an N vacancy near the interface of Al2O3 on Al0.25Ga0.75N(0001), 1.5 Å into the Al0.25Ga0.75N from interface 1, the Ga face, (0001), of Al0.25Ga0.75N against Al2O3, at a site bonded to 1 Al + 3 Ga
functional: TASK
remark: one site in one model; a metastable level in HSE06; the defect moves or rebonds away from this site; a lower state of another sort isn't counted; not converged with the cell's size; the same calculation in HSE06 missed its lab check
defect transition level (+3/+2) above EV of Al0.25Ga0.75N: 1.17 eV

Mg at the site of an aluminum dangling bond with three N neighbours, near the interface of Si3N4 grown on the polar faces of Al0.25Ga0.75N, 0.7 Å into the Al0.25Ga0.75N from interface 1, the metal face, (0001), of Al0.25Ga0.75N against Si3N4
functional: hybrid DFT (HSE06)
remark: one site in one model; one charge is only metastable; this method missed its lab check
defect transition level (0/-1) above EV of Al0.25Ga0.75N: 4.21 eV
defect transition level (-1/-2) above EV of Al0.25Ga0.75N: 4.56 eV

V_Al near the SiO2/Al0.25Ga0.75N interface on the polar faces of Al0.25Ga0.75N, 3.1 Å into the Al0.25Ga0.75N from interface 1, the metal face, (0001), of Al0.25Ga0.75N against SiO2, at a site bonded to 4 N
functional: hybrid DFT (HSE06)
remark: one site in one model; the defect moves or rebonds away from this site; not converged with the cell's size; this method missed its lab check
defect transition level (+3/0) above EV of Al0.25Ga0.75N: 0.87 eV
energy from the +3/0 defect transition level up to the Al0.25Ga0.75N CBM: 2.84 eV
defect level (+3/0) above EV of a-SiO2: 1.81 eV
trap depth below the conduction band of amorphous SiO2, +3/0 transition: 5.66 eV